Computed values

We ran GGA-PBEsol on the band of the bend of OH bonded to Si (the lower in wavenumber of 2 such; one mode per cell) at the reacting site after the step Zn-O-H* + Hf(NMe2)4 → Zn-O-Hf(NMe2)3* + HNMe2 (earlier: ZnMe2 binds at O-H and loses Me as CH4, then H2O replaces the grafted group's Me with OH, releasing CH4) on alpha-cristobalite SiO2 (101) surface carrying 4.9 × 10¹⁴ single silanols/cm² (cell covering 1.6 square nanometres) (remark: such values missed their lab check in r2SCAN+rVV10; the product may have lower forms) and found that its harmonic vibrational frequency is 1024 cm-1.